Computed values

HSE run on monoclinic HfO2, substitutional Si on the Hf site next to substitutional Nb on the Hf site, charge 0, spin 1/2, about C1 symmetry, nucleus: O with 1 Nb at 2.01 Å and 2 Hf at 2.15 to 2.18 Å, 2.01 Å from the atom with the most spin finished: oxygen-17 hyperfine interaction tensor eigenvalue closest to zero = -3.37 MHz, intermediate-magnitude principal value of the ¹⁷O hyperfine tensor = 4.72 MHz, ¹⁷O A-tensor eigenvalue of largest magnitude = 7.93 MHz, core correction A_1c to the ¹⁷O Fermi-contact hyperfine coupling = 0.00 MHz
HSE run on monoclinic O2Zr [P21/c], O-site vacancy next to substitutional Ge on the Zr site, charge +1, spin 1/2, on the O site with 3 Zr at a mean 2.09 Å, about C1 symmetry, nucleus: O with 3 Zr at 2.10 to 2.20 Å, 2.45 Å from the atom with the most spin (remark: this charge is never the stable one) finished: oxygen-17 hyperfine interaction tensor eigenvalue closest to zero = -17.1 MHz, intermediate-magnitude principal value of the ¹⁷O hyperfine tensor = -17.2 MHz, ¹⁷O A-tensor eigenvalue of largest magnitude = -36.2 MHz, core correction A_1c to the ¹⁷O Fermi-contact hyperfine coupling = 4.81 MHz
HSE run on sapphire (Al2O3), O-site vacancy next to substitutional Y on the Al site, charge -1, spin 1/2, about C1 symmetry, nucleus: O with 4 Al at 1.84 to 2.05 Å, 2.99 Å from the atom with the most spin finished: oxygen-17 hyperfine interaction tensor eigenvalue closest to zero = -51.2 MHz, intermediate-magnitude principal value of the ¹⁷O hyperfine tensor = -51.5 MHz, ¹⁷O A-tensor eigenvalue of largest magnitude = -66.4 MHz, core correction A_1c to the ¹⁷O Fermi-contact hyperfine coupling = 2.93 MHz
HSE run on ordered Hf0.5Zr0.5O2 [Pc], substitutional Mn on the Hf site, polar orthorhombic phase, Hf and Zr in alternate (001) planes, charge -1, spin 2, about C1 symmetry, nucleus: O with 1 Hf at 2.04 Å and 2 Zr at 2.04 to 2.14 Å, 2.71 Å from the atom with the most spin finished: oxygen-17 hyperfine interaction tensor eigenvalue closest to zero = -1.82 MHz, intermediate-magnitude principal value of the ¹⁷O hyperfine tensor = -1.87 MHz, ¹⁷O A-tensor eigenvalue of largest magnitude = -4.60 MHz, core correction A_1c to the ¹⁷O Fermi-contact hyperfine coupling = 0.30 MHz